With r2SCAN+rVV10, we obtain for Hf substituting for Ni (HfNi) in lanthanum nickel oxide LaNiO3 (space group No. 167) (12.5% Hf doping) a near-Fermi-level density of states (DOS, window half-width ≈ 0.4 eV) of 0.238 states/eV per atom.

With r2SCAN meta-GGA, we obtain for the (101) surface of NbSiSb (space group P4/nmm) (9.9 Å film) a mean NN distance of 2.676 Å, a separation of the film's two opposite outermost atomic planes of 9.278 Å and a minimum nearest-neighbour distance of 2.488 Å.

Calculations on a (10-10) slab of CoPd intermetallic (thickness ≈ 9 Å, indexed as {211} in the underlying cubic cell, Pt substituted for the outermost Pd) with r2SCAN meta-GGA yield a near-Fermi-level density of states (DOS, window half-width ≈ 0.2 eV) of 1.035 states/eV per atom, a spin polarization ratio near the Fermi energy of -61.02 % and a maximum atom-resolved spin moment of 2.088 μ_B.

With DFT (PBEsol), we obtain for a (110) slab of CaYIr intermetallic (thickness ~7 Å, La replacing the outermost Ca atoms) a near-Fermi-level density of states (DOS, window half-width ≈ 0.2 eV) of 1.161 states/eV per atom.

Calculations on the (11-20) surface of magnesium oxide (MgO) (space group No. 186) (8.1 Å slab) with SevenNet-l3i5 (machine-learned potential) yield a surface energy σ of 1.28 J/m^2. Experiment gives MgO (Fm-3m) a mean surface energy of 1.04 J/m² (powder, heat of solution).

Calculations on Bi substituting for Sc (next to 1 C, 1 N and 4 O) in Sc4CNO2 (space group I4/mmm) (1 in 16) with r2SCAN meta-GGA yield a near-Fermi-level density of states (DOS, window half-width ≈ 0.4 eV) of 0.234 states/eV per atom.

With r2SCAN meta-GGA, we obtain for the (001) surface of Zr2RhAu6 intermetallic (space group No. 12) (18.7 Å slab) a near-Fermi-level density of states (DOS, window half-width ≈ 0.2 eV) of 0.436 states/eV per atom.

With r2SCAN meta-GGA, we obtain for LiCa2NSe (space group No. 123) a unit-cell parameter a of 4.795 Å and a cell parameter along the c axis of 4.009 Å.

With HISS, we obtain for the (110) surface of rubidium scandium oxide RbScO2 (space group No. 122) (10.5 Å slab) (remark: doubtful: it includes the strain energy of another functional's geometry) a surface energy σ of 1.05 J/m^2.

Calculations on the (11-20) surface of MgTlO6I (space group No. 149) (7.8 Å slab) with optPBE-vdW (remark: doubtful: it includes the strain energy of another functional's geometry) yield a surface energy σ of 1.23 J/m^2.

With r2SCAN+rVV10, we obtain for the (010) surface of BaCaO2 (space group Pnma) (7.3 Å film) a surface energy σ of 1.09 J/m^2.

Calculations on a 2D sheet of NaAlP2Se6 (space group No. 5) (3-layer slab) with HSE12 (remark: doubtful: differences from other cells or methods may come from unequal k-meshes, smearings or other settings) yield a calculated smallest valence-to-conduction band gap at the same k-point of 3.441 eV.

Calculations on the (110) surface of low-cristobalite aluminum phosphate (10.2 Å slab) with DFT (PBEsol) yield an ionization energy of 8.16 eV.

Calculations on the (010) surface of zirconium tantalum carbide ZrTaC2 (space group No. 12) (4.8 Å slab) with BLYP (remark: doubtful: it includes the strain energy of another functional's geometry) yield a surface energy σ of 2.93 J/m^2.

Calculations on Sn2SiSe3S (space group No. 8) with PET-OMAD-S (machine-learned potential) yield a volume of 27.7 Å³ per atom.

Calculations on the (100) surface of PbO2 (space group Pnnm) (12.5 Å film) with SCAN+rVV10 yield an electron affinity (EA) of 7.61 eV.